First-principles data

Task: estimate the binary-encounter-Bethe (BEB) theory on Hartree-Fock orbitals with an ωB97M-V threshold result for gaseous Zr(OMe)4(NHMe2) (name: (dimethylamine)tetramethoxozirconium) (remark: not checked against measurements).
Answer: total electron ionization cross section at 10 eV 0.249 Å², total electron ionization cross section at 12 eV 1.06 Å², total electron ionization cross section at 15 eV 3.37 Å², total electron ionization cross section at 20 eV 9.14 Å², total electron ionization cross section at 30 eV 18.6 Å² and total electron ionization cross section at 50 eV 27.2 Å²